r2SCAN meta-GGA gives a Si dangling bond (backed by two O and one Si) with added OH near the interface of SiO2 on Si0.75Ge0.25(110) strained to Si (1.4 Å into the a-SiO2 from interface 1) (remark: one site in one model; shallow levels aren't counted; a lower structure may be missing) a lowest-energy charge state over the entire Si0.75Ge0.25 bandgap of 0.00 e.
HSE06 hybrid DFT predicts that a Si dangling bond (backed by one Ge, one O and one Si) with Al in place of the Si near the interface of HfO2/SiO2 on Si0.75Ge0.25(001) strained to Si (interface 1 (upper (001) face of Si0.75Ge0.25 under SiO2), 0.6 Å into Si0.75Ge0.25) (remark: one site in one model; shallow levels aren't counted) has a lowest-energy charge state over the entire Si0.75Ge0.25 bandgap of 0.00 e.